[HSE06 on r2SCAN geometries] amorphous InGaZnO₄ (a-InGaZnO₄), Zn atom (bonded to 4 O; 3.35 Å from the defect) at interstitial H (charge -1; as H on metal; nearest metals Zn at 1.7 Å, In at 2.1 Å, Zn at 2.9 Å, Ga at 3.0 Å and In at 3.2 Å) (remark: such values missed their lab check; a learned potential made the glass; usually not the lowest form at this charge; includes a lasting rearrangement of the glass): zinc-67 quadrupolar coupling C_Q = 21.2 MHz